| Compound | System | Method | Remark | Result |
|---|---|---|---|---|
| indium gallium oxide (amorphous, 1 In per 2 Ga) | O atom (bonded to 1 In and 3 Ga; to 1 In and 2 Ga without the defect; 2.77 Å from the defect) at interstitial H (charge -1; as a hydroxyl; nearest metals Ga at 2.4 Å, Ga at 2.6 Å, In at 2.6 Å, Ga at 2.7 Å and In at 3.0 Å) | DFT (r2SCAN) | such values missed their lab check; a learned potential made the glass; metals trap two of the electrons, and in HSE06 such forms are almost never as stable as charge +1 | quadrupole coupling C_Q of ¹⁷O -4.17 MHz; field-gradient asymmetry η 0.84 |
| a-InGaZnO₄ (cooling rate 3 K/ps) | O atom (bonded to 1 In, 1 Ga and 2 Zn; 3.35 Å from the defect) at an O vacancy (charge 0; the missing O was bonded to 1 In, 1 Ga and 1 Zn; nearest metals Ga at 1.6 Å, Zn at 1.6 Å, In at 1.9 Å, Ga at 3.5 Å and Ga at 3.6 Å) | LAK on r2SCAN geometries | such values missed their lab check; a learned potential made the glass | quadrupole coupling C_Q of ¹⁷O 2.39 MHz |
| amorphous mixed oxide of indium, gallium and zinc in the atomic proportions 10:1:1 | O atom (bonded to 4 In and 1 Zn; to 3 In without the defect; 3.55 Å from the defect) at an O vacancy holding one H (charge -1; as H on metal; the missing O was bonded to 2 In and 1 Ga; nearest metals In at 1.6 Å, In at 2.1 Å, Ga at 2.4 Å, Zn at 3.6 Å and In at 3.9 Å) | DFT (r2SCAN) | such values missed their lab check; a learned potential made the glass; it may ionize in a larger cell; metals trap two of the electrons, and in HSE06 such forms are almost never as stable as charge +1 | quadrupole coupling C_Q of ¹⁷O 3.95 MHz; field-gradient asymmetry η 0.30 |
| amorphous In-Ga-Zn oxide (In:Ga:Zn = 1:4:1) | O atom (bonded to 1 In and 2 Ga; 3.22 Å from the defect) at an O vacancy (charge 0; the missing O was bonded to 3 In and 1 Ga; nearest metals Ga at 1.6 Å, In at 1.8 Å, In at 2.6 Å, In at 2.7 Å and Ga at 3.2 Å) | HSE06 on r2SCAN geometries | such values missed their lab check; a learned potential made the glass | quadrupole coupling C_Q of ¹⁷O 3.99 MHz |
| indium zinc oxide (amorphous, 5 In per 1 Zn) | O atom (bonded to 2 In and 2 Zn; 3.72 Å from the defect) at interstitial H (charge -1; as a hydroxyl; nearest metals In at 2.4 Å, In at 2.7 Å, In at 2.8 Å, In at 2.8 Å and Zn at 3.2 Å) | HSE06 on r2SCAN geometries | such values missed their lab check; a learned potential made the glass; it may ionize in a larger cell; metals trap two of the electrons, and in HSE06 such forms are almost never as stable as charge +1; includes a lasting rearrangement of the glass | quadrupole coupling C_Q of ¹⁷O 2.39 MHz |
| amorphous mixed oxide of indium, gallium and zinc in the atomic proportions 3:2:1 | O atom (bonded to 3 In and 1 Ga; 3.70 Å from the defect) at interstitial H (charge +1; as a hydroxyl; nearest metals Ga at 2.5 Å, In at 2.6 Å, Ga at 2.6 Å, In at 2.7 Å and In at 2.8 Å) | HSE06 on r2SCAN geometries | such values missed their lab check; a learned potential made the glass | quadrupole coupling C_Q of ¹⁷O 1.68 MHz |
| indium zinc oxide (amorphous, 1 In per 3 Zn) | O atom (bonded to 2 In and 2 Zn; 3.66 Å from the defect) at an O vacancy holding one H (charge +1; as H on metal; the missing O was bonded to 1 In and 3 Zn; nearest metals Zn at 1.7 Å, Zn at 2.2 Å, In at 2.2 Å, Zn at 2.5 Å and Zn at 3.2 Å) | DFT (r2SCAN) | such values missed their lab check; a learned potential made the glass | quadrupole coupling C_Q of ¹⁷O -1.89 MHz; field-gradient asymmetry η 0.43 |
| amorphous mixed oxide of indium, gallium and zinc in the atomic proportions 1:2:1 | O atom (bonded to 1 In and 2 Ga; 3.14 Å from the defect) at an O vacancy (charge 0; the missing O was bonded to 1 In, 1 Ga and 1 Zn; nearest metals Ga at 1.7 Å, In at 1.8 Å, Zn at 1.9 Å, Ga at 3.7 Å and In at 4.0 Å) | DFT (r2SCAN) | such values missed their lab check; a learned potential made the glass | quadrupole coupling C_Q of ¹⁷O 4.83 MHz; field-gradient asymmetry η 0.22 |
| amorphous mixed oxide of indium, gallium and zinc in the atomic proportions 5:1:3 | O atom (bonded to 1 In and 2 Ga; 3.13 Å from the defect) at interstitial H (charge +1; as a hydroxyl; nearest metals In at 2.5 Å, Ga at 2.5 Å, Zn at 2.9 Å, In at 2.9 Å and In at 3.1 Å) | LAK on r2SCAN geometries | such values missed their lab check; a learned potential made the glass; includes a lasting rearrangement of the glass | quadrupole coupling C_Q of ¹⁷O 4.89 MHz |
| a-In₂O₃ | O atom (bonded to 3 In; 3.33 Å from the defect) at interstitial H (charge -1; as H on metal; nearest metals In at 1.9 Å, In at 2.8 Å, In at 2.8 Å, In at 3.1 Å and In at 3.5 Å) | LAK on r2SCAN geometries | such values missed their lab check; a learned potential made the glass; usually not the lowest form at this charge | quadrupole coupling C_Q of ¹⁷O 3.95 MHz |
| gallium zinc oxide (amorphous, 1 Ga per 1 Zn) | O atom (bonded to 3 Ga and 1 Zn; 2.46 Å from the defect) at an O vacancy holding one H (charge -1; as H on metal; the missing O was bonded to 1 Ga and 3 Zn; nearest metals Zn at 1.7 Å, Zn at 1.9 Å, Ga at 2.2 Å, Zn at 2.6 Å and Ga at 3.2 Å) | HSE06 on r2SCAN geometries | such values missed their lab check; a learned potential made the glass; metals trap two of the electrons | quadrupole coupling C_Q of ¹⁷O 2.87 MHz |
| gallium zinc oxide (amorphous, 5 Ga per 1 Zn) | O atom (bonded to 3 Ga; 3.75 Å from the defect) at an O vacancy with one H 2.2 Å away (charge -1; as H on metal; the missing O was bonded to 2 Ga and 1 Zn; the metals nearest to the vacant site are Ga at 1.6 Å, Ga at 1.7 Å, Zn at 2.4 Å, Ga at 3.0 Å and Ga at 3.1 Å) | LAK on r2SCAN geometries | such values missed their lab check; a learned potential made the glass; metals trap two of the electrons | quadrupole coupling C_Q of ¹⁷O 4.93 MHz |
| gallium zinc oxide (amorphous, 2 Ga per 1 Zn) | O atom (bonded to 2 Ga and 1 Zn; 2.54 Å from the defect) at interstitial H (charge -1; as a hydroxyl; nearest metals Zn at 2.4 Å, Ga at 2.4 Å, Ga at 2.4 Å, Zn at 2.5 Å and Ga at 2.6 Å) | HSE06 on r2SCAN geometries | such values missed their lab check; a learned potential made the glass; metals trap two of the electrons; includes a lasting rearrangement of the glass | quadrupole coupling C_Q of ¹⁷O 4.16 MHz |
| amorphous Ga-Zn oxide (Ga:Zn = 1:5) | O atom (neighbours Ga at 1.84 Å (which has 4 O), Zn at 1.90 Å (3 O), Zn at 1.95 Å (4 O); 2.86 Å from the defect) at an O vacancy (charge 0; the missing O was bonded to 4 Zn; nearest metals Zn at 1.6 Å, Zn at 1.7 Å, Zn at 1.7 Å, Zn at 2.0 Å and Zn at 3.1 Å) | LAK on r2SCAN geometries | such values missed their lab check; a learned potential made the glass | quadrupole coupling C_Q of ¹⁷O 3.14 MHz; field-gradient asymmetry η 0.80 |
| gallium zinc oxide (amorphous, 1 Ga per 2 Zn) | O atom (bonded to 2 Ga and 1 Zn at 1.82 to 1.93 Å), defect-free, melt-quenched sample 6 | LAK on r2SCAN geometries | such values missed their lab check; a learned potential made the glass | quadrupole coupling C_Q of ¹⁷O 4.90 MHz |
| indium gallium oxide (amorphous, 2 In per 1 Ga) | O atom (bonded to 4 In; 3.40 Å from the defect) at an O vacancy holding one H (charge +1; as H on metal; the missing O was bonded to 4 In; nearest metals In at 2.0 Å, In at 2.3 Å, In at 2.4 Å, In at 2.5 Å and In at 3.3 Å) | DFT (r2SCAN) | such values missed their lab check; a learned potential made the glass; includes a lasting rearrangement of the glass | quadrupole coupling C_Q of ¹⁷O 1.82 MHz; field-gradient asymmetry η 0.49 |
| amorphous mixed oxide of indium, gallium and zinc in the atomic proportions 2:1:2 | O atom (bonded to 2 In and 1 Zn; 3.12 Å from the defect) at an O vacancy with one H 2.2 Å away (charge -1; as H on metal; the missing O was bonded to 1 In and 3 Zn; the metals nearest to the vacant site are Zn at 1.5 Å, In at 1.9 Å, Zn at 2.4 Å, Zn at 2.5 Å and Zn at 3.7 Å) | DFT (r2SCAN) | such values missed their lab check; a learned potential made the glass; metals trap two of the electrons, and in HSE06 such forms are almost never as stable as charge +1 | quadrupole coupling C_Q of ¹⁷O 4.38 MHz; field-gradient asymmetry η 0.63 |
| amorphous mixed oxide of indium, gallium and zinc in the atomic proportions 5:1:6 | O atom (bonded to 1 Ga and 2 Zn; 3.34 Å from the defect) at an O vacancy (charge 0; the missing O was bonded to 4 Zn; nearest metals Zn at 1.5 Å, Zn at 1.6 Å, Zn at 1.7 Å, Zn at 2.9 Å and Zn at 3.2 Å) | HSE06 on r2SCAN geometries | such values missed their lab check; a learned potential made the glass | quadrupole coupling C_Q of ¹⁷O 5.40 MHz |
| amorphous mixed oxide of indium, gallium and zinc in the atomic proportions 2:1:3 | O atom (bonded to 1 In and 3 Zn; 2.60 Å from the defect) at two interstitial H from a split H2 (charge 0; as one H on metal and a hydroxyl; the metals nearest to either H are Zn at 1.7 Å, Zn at 1.8 Å, Zn at 2.2 Å, In at 2.6 Å and In at 2.8 Å) | HSE06 on r2SCAN geometries | such values missed their lab check; a learned potential made the glass | quadrupole coupling C_Q of ¹⁷O -2.41 MHz |
| amorphous In-Ga-Zn oxide (In:Ga:Zn = 3:1:1) | O atom (bonded to 1 In, 1 Ga and 2 Zn; 3.97 Å from the defect) at an O vacancy holding one H (charge -1; as H on metal; the missing O was bonded to 2 In, 1 Ga and 1 Zn; nearest metals Zn at 2.0 Å, Ga at 2.1 Å, In at 2.3 Å, In at 2.5 Å and In at 3.2 Å) | LAK on r2SCAN geometries | such values missed their lab check; a learned potential made the glass; it may ionize in a larger cell; metals trap two of the electrons, and in HSE06 such forms are almost never as stable as charge +1 | quadrupole coupling C_Q of ¹⁷O 2.64 MHz |
| amorphous In-Ga-Zn oxide (In:Ga:Zn = 1:1:4) | O atom (bonded to 1 In, 1 Ga and 1 Zn; 3.28 Å from the defect) at an O vacancy holding one H (charge -1; as H on metal; the missing O was bonded to 1 In and 3 Zn; nearest metals Zn at 1.7 Å, Zn at 1.9 Å, Zn at 2.0 Å, In at 2.4 Å and Zn at 3.6 Å) | HSE06 on r2SCAN geometries | such values missed their lab check; a learned potential made the glass; it may ionize in a larger cell; metals trap two of the electrons, and in HSE06 such forms are almost never as stable as charge +1; includes a lasting rearrangement of the glass | quadrupole coupling C_Q of ¹⁷O 4.10 MHz |
| amorphous In-Ga oxide (In:Ga = 1:5) | O atom (bonded to 3 Ga at 1.88 to 1.95 Å) (the lower in coupling of 2 such), defect-free, quenched sample 8 | r2SCAN with semicore states | such values missed their lab check; a learned potential made the glass | quadrupole coupling C_Q of ¹⁷O 4.63 MHz |
| amorphous mixed oxide of indium, gallium and zinc in the atomic proportions 2:3:1 | O atom (bonded to 3 In at 2.05 to 2.17 Å), defect-free, melt-quenched sample 8 | r2SCAN with semicore states | such values missed their lab check; a learned potential made the glass | quadrupole coupling C_Q of ¹⁷O 5.72 MHz |
| indium gallium oxide (amorphous, 3 In per 1 Ga) | O atom (bonded to 1 In and 2 Ga; 2.94 Å from the defect) at an O vacancy (charge 0; the missing O was bonded to 3 In and 1 Ga; nearest metals Ga at 1.6 Å, In at 2.0 Å, In at 2.3 Å, In at 2.7 Å and Ga at 3.4 Å) | DFT (r2SCAN) | such values missed their lab check; a learned potential made the glass; it may ionize in a larger cell | quadrupole coupling C_Q of ¹⁷O 5.32 MHz; field-gradient asymmetry η 0.49 |
| a-Ga₂O₃ | O atom (bonded to 3 Ga; 3.95 Å from the defect) at an O vacancy with one H 3.0 Å away (charge -1; as H on metal; the missing O was bonded to 3 Ga; the metals nearest to the vacant site are Ga at 1.0 Å, Ga at 1.8 Å, Ga at 2.5 Å, Ga at 3.0 Å and Ga at 3.2 Å) | DFT (r2SCAN) | such values missed their lab check; a learned potential made the glass; metals trap two of the electrons; includes a lasting rearrangement of the glass | quadrupole coupling C_Q of ¹⁷O 5.16 MHz; field-gradient asymmetry η 0.25 |
| indium gallium oxide (amorphous, 1 In per 1 Ga) | O atom (bonded to 3 In and 1 Ga; 2.49 Å from the defect) at an O vacancy holding one H (charge -1; as H on metal; the missing O was bonded to 3 In and 1 Ga; nearest metals In at 1.6 Å, Ga at 1.7 Å, In at 2.4 Å, In at 2.4 Å and Ga at 3.6 Å) | LAK on r2SCAN geometries | such values missed their lab check; a learned potential made the glass; metals trap two of the electrons, and in HSE06 such forms are almost never as stable as charge +1; the sign means little, as η is near 1 | quadrupole coupling C_Q of ¹⁷O -3.19 MHz |
| indium zinc oxide (amorphous, 2 In per 1 Zn) | O atom (bonded to 3 In; to 3 In and 1 Zn without the defect; 2.67 Å from the defect) at an O vacancy holding two H (charge 0; as two H on metals; the missing O was bonded to 4 In; nearest metals In at 2.1 Å, In at 2.3 Å, In at 2.4 Å, In at 2.8 Å and Zn at 3.7 Å) | LAK on r2SCAN geometries | such values missed their lab check; a learned potential made the glass | quadrupole coupling C_Q of ¹⁷O 4.48 MHz |
| amorphous mixed oxide of indium, gallium and zinc in the atomic proportions 1:3:2 | O atom (bonded to 2 Ga and 1 Zn at 1.83 to 1.96 Å), defect-free, melt-quenched sample 8 | r2SCAN with semicore states | such values missed their lab check; a learned potential made the glass | quadrupole coupling C_Q of ¹⁷O 5.95 MHz |
| indium zinc oxide (amorphous, 1 In per 2 Zn) | O atom (bonded to 2 In and 2 Zn; 2.46 Å from the defect) at an O vacancy (charge +2; the missing O was bonded to 2 In and 2 Zn; nearest metals Zn at 1.7 Å, In at 2.2 Å, In at 2.3 Å, Zn at 2.9 Å and Zn at 3.2 Å) | LAK on r2SCAN geometries | such values missed their lab check; a learned potential made the glass | quadrupole coupling C_Q of ¹⁷O 2.68 MHz |
| amorphous mixed oxide of indium, gallium and zinc in the atomic proportions 3:1:2 | O atom (bonded to 1 In and 2 Ga; 3.04 Å from the defect) at two interstitial H from a split H2 (charge 0; as one H on metal and a hydroxyl; the metals nearest to either H are Zn at 1.6 Å, Zn at 1.9 Å, Ga at 2.3 Å, Zn at 2.5 Å and In at 2.7 Å) | DFT (r2SCAN) | such values missed their lab check; a learned potential made the glass; includes a lasting rearrangement of the glass | quadrupole coupling C_Q of ¹⁷O 4.98 MHz; field-gradient asymmetry η 0.74 |